Simulation summary

According to r2SCAN, Al2GaInN3P (space group Imm2) (remark: doubtful: the gap is so narrow that the bands may be crossed or inverted) has a calculated band gap E_g of 0.03 eV.